TlPbI3 (space group Pm-3m, No. 221) was studied in PBE, where its lowest zone-center optical phonon frequency (negative if imaginary) equals -37.20 1/cm.
Within MACE-MPA-0 (machine-learned potential), a free-standing 2D crystal of SnO (-0.8% in-plane biaxial strain) is found to have a lowest zone-center optical phonon frequency (negative if imaginary) of 77.79 1/cm.
Within PBEsol, CsKMnH6 (space group F-43m, No. 216) (remark: doubtful) is found to have a lowest zone-center optical phonon frequency (negative if imaginary) of -82.62 1/cm.
Within PBEsol, W2MoSi6 (space group C222, No. 21) (ε_biax = +1.5% in the (100) plane, all other strains zero) is found to have a lowest zone-center optical phonon frequency (negative if imaginary) of 147.7 1/cm.
Within PET-OMat-S (machine-learned potential), MnFe2 (space group P-3m1, No. 164) is found to have a lowest zone-center optical phonon frequency (negative if imaginary) of 104.6 1/cm.
Na2Sb2TeSe3 (space group Pm, No. 6) (ε_biax = -3% in the (001) plane, all other strains zero) was studied in PBEsol, where its lowest zone-center optical phonon frequency (negative if imaginary) equals 41.69 1/cm.
A sheet of Si was studied in r2SCAN, where its lowest zone-center optical phonon frequency (negative if imaginary) equals -99.62 1/cm.
Within PBE, Cd4SSeTe2 (space group Pmm2, No. 25) is found to have a lowest zone-center optical phonon frequency (negative if imaginary) of -41.38 1/cm.
Within PBEsol, AlBN2 (space group P3m1, No. 156) ((0001) biaxial strain, ε = -2%) is found to have a lowest zone-center optical phonon frequency (negative if imaginary) of 299.3 1/cm and an average electronic part of the relative permittivity of 4.951.
chalcopyrite CuGaSe2 (space group I-42d, No. 122) (+1% uniaxial deformation along [001], cell otherwise fixed) was studied in PBEsol+D3(BJ), where its lowest zone-center optical phonon frequency (negative if imaginary) equals 58.03 1/cm.
Pb2HfTiO6 (space group Pmm2, No. 25) was studied in PBE, where its lowest zone-center optical phonon frequency (negative if imaginary) equals -45.37 1/cm and its average electronic part of the relative permittivity equals 6.292.
L10 NiFe ((001) biaxial strain, ε = +1%) was studied in CHGNet 0.3.0 (machine-learned potential), where its lowest zone-center optical phonon frequency (negative if imaginary) equals 126.0 1/cm.